Computed values

AuRh2La2 (space group P4/mbm), (100)-oriented surface, slab thickness = 11.1 Å | DFT-HSE06 | theoretical Eg 0.00 eV
W2SeTe3 (space group P2/m), sheet, 4 layers | r2SCAN+rVV10 | ⟨dNN⟩ 2.628 Å | height difference Δz between the highest and lowest atoms 24.58 Å | mean interlayer spacing ⟨d⟩ 6.982 Å
Bi2CuCs5 (space group R-3m), neutral antisite bismuth on the copper sublattice, simulation box of 32 atoms | DFT-r2SCAN | average nearest-neighbor outward relaxation at the defect site 0.562 Å | largest atomic shift in the host crystal 0.562 Å
MoLuO4Cl (space group P-1), (001)-oriented surface, slab thickness = 13.0 Å | r2SCAN+SOC | IP 8.27 eV